DFT results

crystal & case & functional & remark & result \\
\hline
ZrO$_2$:Mg,Nb (3.12 and 6.25 cat%, respectively) in the monoclinic P21/c phase & zero stress, one Zr$_{29}$Nb$_2$MgO$_{64}$ special quasirandom structure (SQS) & r2SCAN meta-GGA & - & average low-frequency dielectric constant at constant strain 21.0; lowest eigenvalue of the clamped static dielectric tensor 17.0; intermediate principal static dielectric constant at constant strain 22.1; largest principal static ε$_r$ at constant strain 23.9 \\
scandium-doped Hf$_{0.25}$Zr$_{0.75}$O$_2$, monoclinic P21/c polymorph, 6.25% cation-site substitution, 1.56% of O sites vacant as compensation & zero stress, one Zr$_{23}$Hf$_7$Sc$_2$O$_{63}$ special quasirandom structure (SQS) & r2SCAN meta-GGA & - & average low-frequency dielectric constant at constant strain 19.2; lowest eigenvalue of the clamped static dielectric tensor 16.1; intermediate principal static dielectric constant at constant strain 20.0; largest principal static ε$_r$ at constant strain 21.5 \\
bare α-Al$_2$O$_3$(0001) slab & ordered monolayer of the carboxylic acid C19H38O2 (R-COOH → RCOO* + H*, R = octadecyl, H* on a surface anion), Γ = 5.11 molecules nm⁻², 1/cell & rev-vdW-DF2 & this kind of calculation missed its lab check & height of the monolayer's topmost atom above that of the uncoated surface, excluding hydrogen atoms 23.5 Å \\
non-crystalline InGaZnO$_4$ formed by cooling at 270 kelvin per picosecond & In atom (neighbours O at 2.11, 2.20, 2.22 and 2.49 Å; nearest metal Zn at 2.80 Å; 3.05 Å from the defect) with the most spin in its sphere at an O vacancy holding one H (charge 0; as H on metal; the missing O was bonded to 2 In and 2 Zn; nearest metals Zn at 1.7 Å, Zn at 1.7 Å, In at 2.7 Å, Ga at 3.0 Å and In at 3.2 Å) & HSE06 on r2SCAN geometries & a learned potential made the glass; the structure isn't a minimum in HSE06; it may ionize in a larger cell; this form is never the stable one in HSE06 & s-like net spin within the atom's PAW radius 0.216 electrons; p component of the local spin magnetization in the PAW sphere 0.079 electrons; d component of the site-projected spin magnetisation (PAW sphere) 0.003 electrons \\
one substitutional fluorine atom on the molybdenum sublattice 1.2 Å below the hexagonal MoSi$_2$(10-11) surface terminated by silicon & structural relaxation displaces fluorine from the site & BEEF-vdW on rescaled rev-vdW-DF2 geometries & the same calculation in rev-vdW-DF2 missed its lab check on pure metals; metastable, as the impurity lies lower away from the site & substitutional formation energy E$_f$ (μ_F from gaseous HF minus 1/2 H$_2$, μ_Mo from bulk solid Mo) 1.61 eV; segregation energy relative to the equivalent site 4.6 Å below the surface (negative if this site is favored) -2.33 eV \\
hydroxylated monoclinic HfO2(-111), with 2.3 terminal OH and 2.3 bridging OH per nm² & C atom (in C5H9O2; bonded to 4 C) of reacted tBuCOOH (split into C5H9O2 (on Hf) and H (on O)), coverage 0.76 per nm² & r2SCAN ΔSCF on r2SCAN+rVV10 geometries & not checked against measurements; other products may be lower & core-level C 1s binding-energy shift (relative to C bonded to 4 C in gaseous tBuCOOH) -0.69 eV; initial-state part of the C 1s shift (relative to C bonded to 4 C in gaseous tBuCOOH) 0.33 eV; final-state (screening) part of the C 1s shift (relative to C bonded to 4 C in gaseous tBuCOOH) -1.02 eV \\
Ta-substituted beta-Ga$_2$O$_3$ (C2/m, Ga-site fraction 1.67%, dopant concentration 6.3×10²⁰ cm⁻³) & periodically repeated neutral dopants, site with 6 O neighbors, r2SCAN lattice constants of the pristine host, no SOC & LAK on r2SCAN geometries & not checked against measurements & total magnetic moment per dopant 0.99 μB; Ta local moment 0.72 μB; local magnetic moment on the neighbors of Ta 0.01 μB \\
OH adsorbed on hydroxylated bixbyite Y2O3(111), with 3.1 bridging OH per nm² & molecular adsorption, coverage 0.52 nm⁻² & RPBE-D3//r2SCAN+rVV10 & not checked against measurements; the gap nearly closes, so it's sensitive to the cell and method & E$_{slab}$+ads − E$_{slab}$ − E$_{ads}$,free -1.87 eV \\
heavily Ge-doped ZnO (P6₃mc) at a doping level of 5.9×10²⁰ cm⁻³ (1.39% of Zn replaced) & periodic neutral impurities, r2SCAN lattice of the undoped host, spin-orbit coupling neglected & r2SCAN meta-GGA & not checked against measurements & doping-induced shift of the lowest VBM-derived level -0.296 eV; spectral weight of the lowest VBM-derived level 16 %; dopant-induced energy shift of the second-lowest-lying state split from the valence-band edge 0.042 eV; Bloch spectral weight of the second level of the split VBM in order of increasing energy 77 % \\
initially bare AlN(10-10) surface at HF coverage of 9.7 nm⁻² & removal of one surface atom as NH3(g), in-plane supercell area: 0.93 nm2 & r2SCAN+rVV10 & not checked against measurements; a rebuilt layer, which a real surface needn't reach; an upper bound & energy cost of removal at the easiest site found, with any ligands abstracted from the surface 1.66 eV \\
gas-phase reaction WF6 + SiH4 → WHF5 + SiH3F & - & transition-state theory on r2SCAN-D4//PBE0-D3(BJ) & not checked against measurements & log10(k$_{obs}$/s⁻¹) under pseudo-first-order conditions, 100 Pa co-reactant, 200 °C -8.3; log10(k$_{obs}$/s⁻¹) under pseudo-first-order conditions, 100 Pa co-reactant, 300 °C -6.3; log10(k$_{obs}$/s⁻¹) under pseudo-first-order conditions, 100 Pa co-reactant, 400 °C -4.9 \\
reaction Rh(EtCp)(chd)(g) + 13 (CH3)2NNH2(g) → Rh(s) + 13 CH3NCH2(g) + 13 HCN(g) + 43/2 H2(g) & chd: 1,3-cyclohexadiene & rev-vdW-DF2 & this method missed its lab check, putting depositions too far uphill & reaction energy from total electronic energies 24.32 eV; reaction free energy at 200 °C with each gas at 1 bar -5.38 eV; reaction free energy at 300 °C with each gas at 1 bar -10.26 eV; reaction free energy at 400 °C with each gas at 1 bar -15.21 eV \\